Computed values

rhombohedral Y8GeAs4S3 (R-3m), neutral As on the S site, vs. pure elements, 32 atoms/cell by r²SCAN => defect formation energy 1.08 eV
monoclinic yttrium(III) selenide (C2/c), (010) surface plane, 12.0 Å thick by mBEEF => ionization potential 6.06 eV
cubic PtCuAl (F-43m) by EAM (force field) => longitudinal speed of sound in a polycrystal 3.802 km/s, transverse speed of sound in a polycrystal 0.759 km/s, elastic Debye temperature 103.3 K
tetragonal Hf2ZrAl (P4/mmm), Al-site Pb, 1 in every 8 substituted by PBEsol => density of states within about 0.4 eV of the Fermi level 0.835 states/eV per atom
orthorhombic In6GaPAs6 (Imm2), neutral As vacancy (site 1 of 6), vs. pure elements, 28 atoms/cell by PET-MAD-S 1.6 (machine-learned potential) => defect formation energy 2.73 eV
monoclinic HfVSe3Te (Pm) by mTASK => net moment 0.22 μB per atom
Mn3Ni2 (P4/mmm), (110) surface, 7.8 Å film by HSE06 => net moment 2.86 μB per atom
YAuO (P4/nmm) by r²SCAN => energy of formation -2.45 eV per atom
hexagonal NaBeSb (P6_3/mmc), (11-20) surface plane, 6.2 Å thick by SevenNet-l3i5+D3(BJ) (machine-learned potential) => surface energy 0.98 J/m²
tetragonal BaSr3Sb2O (I4mm), (100) surface plane, 5.0 Å thick by PBEsol => surface energy 0.59 J/m²
tetragonal Sc4BiSb2 (I-42d), neutral Sc self-interstitial, 28-atom host supercell by r²SCAN => largest shift of a host atom 0.254 Å
LaCoNiAs2, (100)-cut slab, thickness ≈ 8 Å, Ce substituted for the outermost La by PBEsol => work function 4.19 eV